First-principles data

According to PBEsol, Mg₂ZnTe₃ (space group I-4m2) has an elastic Debye temperature of 192.3 K.
According to PBE, WC-type VN has an elastic Debye temperature of 1028 K. In the lab, VN (Fm-3m) shows a Debye temperature of 420 K (calorimetric).
At the PBEsol level, MgCN₂ (space group C2/m) shows an elastic Debye temperature of 492.1 K.
According to PBE, rock salt LaS has an elastic Debye temperature of 291.9 K. Experimentally, it has a Debye temperature of 276 K (NaCl type, calorimetric, from specific heat at helium temperatures).
According to r²SCAN, Mo₂CAl (space group P-6m2) has an elastic Debye temperature of 577.7 K.
At the LDA level, Cd₂BeSe₃ (space group I-4m2) shows an elastic Debye temperature of 236.1 K.
At the PBE level, L10 PtZn shows an elastic Debye temperature of 283.5 K.
At the PBEsol level, Ru₂CuNi (space group P3m1) shows an elastic Debye temperature of 445.9 K.
At the r²SCAN level, TaNb (space group P4/nmm) shows an elastic Debye temperature of 243.8 K. In the lab, Nb0.5Ta0.5 (alloy, Im-3m) shows a Debye temperature of 261 K.
According to PBEsol, Ga₃P₂As (space group I-4m2) has an elastic Debye temperature of 394.4 K.
According to PBEsol, YGaN₂ (space group P-4m2) has an elastic Debye temperature of 341.7 K.
According to PBEsol, CdZnTe₂ (space group P-4m2) has an elastic Debye temperature of 187.9 K.
At the PBEsol level, GaBPSb (space group P3m1) (-4.5% uniaxial strain along [0001]) shows an elastic Debye temperature of 438.2 K.
At the PBEsol level, Si₂GeSn (space group P-4m2) (-1.5% biaxial strain in the (001) plane) shows an elastic Debye temperature of 375.4 K.
At the PBEsol level, TiRhCoAl (space group P4mm) shows an elastic Debye temperature of 443.0 K.
According to PBEsol, dhcp Au has an elastic Debye temperature of 157.2 K. In experiments on Au (Fm-3m), the Debye temperature is 175 K (Bloch-Grüneisen fit to resistivity).
According to PBEsol, antifluorite Mg₂Si (-2.4% biaxial strain in the (001) plane) has an elastic Debye temperature of 590.1 K. In experiments on unstrained Mg2Si (Fm-3m), the Debye temperature is 398 K.
At the PBEsol level, AlNbC₂ (space group R-3m) shows an elastic Debye temperature of 746.5 K.
At the PBEsol level, TaWMo₂ (space group Fm-3m) shows an elastic Debye temperature of 386.9 K.
At the r²SCAN level, MgCu₂ (space group P6/mmm) (on the lattice of LaCu2) shows an elastic Debye temperature of 155.6 K. Experimentally, unstrained MgCu2 (C15, Fd-3m) has a Debye temperature of 336 K (from elastic constants).
According to PBEsol, WMoN2 (space group P3m1) has an elastic Debye temperature of 393.8 K.
According to PBEsol, SrMgO2 (space group P4/mmm) has an elastic Debye temperature of 567.0 K.
At the PET-OMAD-S (machine-learned potential) level, GaBP₂ (space group P-4m2) shows an elastic Debye temperature of 570.4 K.
According to PBEsol, Sc₂SeN (space group P4/mmm) has an elastic Debye temperature of 560.8 K.